- CHCHCHC* + O* -> CCHCHC* + OH* on Ru (0001): optB88-vdW//rev-vdW-DF2 (remark: the same calculation in rev-vdW-DF2 missed its lab check) energy barrier measured from the isolated adsorbed reactants 1.54 eV
- surface reaction between Al(CH3)3* and MoBr4* giving Al(CH3)3Br* and MoBr3* on molybdenum (110): RPBE//rev-vdW-DF2 (remark: close to its periodic image, so may depend on the cell's size; only an estimate, as no saddle converged; a reactant or product has no intact minimum) energy barrier measured from the isolated adsorbed reactants 0.46 eV